When a Ru(0001) coating on MgWO4(010) is calculated with r2SCAN+rVV10 (remark: this method failed a lab check: a work of adhesion's change between two substrates), the reversible work per unit area to separate the interface into two free surfaces is 1.13 J/m2, the work of adhesion (lesser of the work of separation and twice the metal surface energy) is 1.13 J/m2 and the wetting angle θ is 131 deg.

We ran r2SCAN+rVV10 on P63mc GaN(11-20) on Pnnm RuP2(010) and found that its work per unit area to separate the interface into two free surfaces is 2.05 J/m2, its shortest film–substrate distance is 1.70 Å and its interfacial dipole is -0.48 eV.